| Formula | Space group | Functional | Heat of formation [eV/atom] |
|---|---|---|---|
| Gd₇Cu₁₆TaO₃₂ | C2, #5 | HSE06 hybrid DFT | -1.7 |
| Nb₂SnB₂ | Pmmn, #59 | r2SCAN meta-GGA | -0.5 |
| MgHfBi₂ | P3̄m1, #164 | r2SCAN meta-GGA | -0.3 |
| BiGa(BO₃)₂ | R3̄c, #167 | r2SCAN meta-GGA | -2.2 |
| MgZrF₆ | P312, #149 | r2SCAN meta-GGA | -4.0 |
| AuSnO₄ | Cmmm, #65 | r2SCAN meta-GGA | -0.8 |
| Na5SrGeSb5(PO4)12 | P2/m | r2SCAN meta-GGA | -2.2 |
| Lu2Mg3O6 | C2/m | r2SCAN meta-GGA | -3.2 |